First-principles data

## TiSnSe₄ (space group #31), two-dimensional (2D) nanosheet, 1-layer-thick film
rVV10 results
formation energy per atom: -0.54 eV/atom

## TaNb₅O₁₅ (space group #1)
r²SCAN results
formation energy per atom: -2.92 eV/atom